Computed values

1. dried non-crystalline SiO2 with strained, surface-exposed Si and free OH at an areal density of 1.4 nm⁻², C atom (bonded to 2 H, C and N; one of 2 alike) of intact adsorbed trimethyl(pyrrolidino)silane, surface coverage 0.69 nm⁻²: r2SCAN ΔSCF on r2SCAN+rVV10 geometries (remark: its lab check passed, but had no case like this; one small patch, and a learned potential made the glass; the surface is metastable, as it has a lower form) BE(C 1s) relative to E_vac of the surface prior to adsorption (single-line experimental calibration) 291.81 eV
2. bare Ru(0001), C atom (bonded to 2 H, O and C) of intact adsorbed BuOH, coverage 0.99 per nm²: r2SCAN ΔSCF on r2SCAN+rVV10 geometries (remark: its lab check passed, but had no case like this) C 1s binding energy (referenced to the Fermi level, calibrated to one measured line) 286.41 eV